Calculations on CaBi2F8 in I4/mmm with PBEsol yield a calculated smallest direct gap of 3.994 eV.
Calculations on InSiO3 in P-31m with LDA yield a calculated smallest direct gap of 2.818 eV.
With GW (G₀W₀@PBEsol), we obtain for the ordered In0.8Ga0.2P(100) surface in I-4 (13.7 Å thick film) a calculated smallest direct gap of 1.835 eV. As measured, bulk In0.8Ga0.2P (alloy, F-43m) has a band gap of 1.54 eV (single crystal, 300 K, direct, absorption).
With HISS, we obtain for the InAl2B2As5(11-20) surface in R3m (3.8 Å thick film) a calculated smallest direct gap of 2.313 eV.